First-principles data

[DFT (PBEsol)] α-cristobalite SiO2(101) with 4.9 single silanols per nm², band of the O-H stretch of OH bonded to Si (one mode per cell) at the reacting site before the step Si-O-H* + HfCl4 → Si-O-HfCl3* + HCl (earlier: SiCl4 binds at O-H and loses Cl as HCl, then H2O replaces the grafted group's Cl with OH, releasing HCl (three times)), 1.6 nm² cell: mean length of the bonds involved in the stretch = 0.969 angstrom
[rev-vdW-DF2] β-Si3N4(0001) surface terminated with 6.0 NH2 and 6.0 NH per nm², band of the antisymmetric Si-N stretch of NH2 bonded to two Si (one mode per cell) at the reacting site after the step N-H* + MoF6 → N-MoF5* + HF, cell covering 1.5 square nanometres (remark: other bonds also changed, which the equation doesn't show; the product may have lower forms): mean length of the bonds involved in the stretch = 1.832 angstrom
[rev-vdW-DF2] otherwise H-terminated Si(110), band of the Ge-Cl stretch of Cl bonded to Ge (one mode per cell) at the reacting site before the step Cl* + H* → HCl(g) (at two top atoms that face each other across a trough (Ge-Cl and Ge-H)), cell covering 1.3 square nanometres: mean length of the bonds involved in the stretch = 2.226 angstrom
[DFT (PBEsol)] bare amorphous InGaZnO4, band of the symmetric C-H stretch of CH3 bonded to Ga (one mode per cell) at the reacting site before the step AlMe2* → AlMe* + Me* (earlier: AlMe3 monomer dissociates at its bond to Me), 1.2 nm² cell (remark: one small patch, and a learned potential made the glass): mean length of the bonds involved in the stretch = 1.101 angstrom